Compound & System & Functional & Remark & Result \\
\hline
the reaction CH3C(CH2)CHC(CH3)CH2O* → CH3C(CH)CHC(CH3)CH2O* + H* on Ru(10-11) & - & harmonic transition-state theory on optB88-vdW//rev-vdW-DF2 & the same calculation in rev-vdW-DF2 missed its lab check on barriers & log10(k$_f$/s⁻¹) at 200 °C 9.2; log10(k$_f$/s⁻¹) at 300 °C 9.8; log10(k$_f$/s⁻¹) at 400 °C 10.2; 300 °C reverse rate constant per site at unit coverages, log10(k/s⁻¹) 4.8 \\
CH$_3$N* → CH$_2$N* + H* on Mo(321) & - & harmonic transition-state theory on RPBE//rev-vdW-DF2 & - & log10(k$_f$/s⁻¹) at 200 °C 6.9; log10(k$_f$/s⁻¹) at 300 °C 7.8; log10(k$_f$/s⁻¹) at 400 °C 8.4; 300 °C reverse rate constant per site at unit coverages, log10(k/s⁻¹) 5.1 \\
the reaction Rh(C2H4)2(Cp)* → Rh(cyclo[CCHCHCHCH])(C2H4)2* + H* on Rh(211) precovered with 15.7 H per nm² & 1.78 nm² cell & harmonic transition-state theory on rev-vdW-DF2 & this method missed its lab check on clean surfaces' barriers; may be too fast, as any rise to the separated fragments isn't counted & log10(k$_f$/s⁻¹) at 200 °C 9.7; log10(k$_f$/s⁻¹) at 300 °C 10.3; log10(k$_f$/s⁻¹) at 400 °C 10.7 \\
reaction AlH2(acac)* → AlH(acac)* + H* on Ir(111) & acac: acetylacetonate & harmonic transition-state theory on rev-vdW-DF2 & this method missed its lab check on barriers; a bond is so stretched that an adsorbate may be little more than its pieces & log10(k$_f$/s⁻¹) at 200 °C 12.9; log10(k$_f$/s⁻¹) at 300 °C 13.0; log10(k$_f$/s⁻¹) at 400 °C 13.0 \\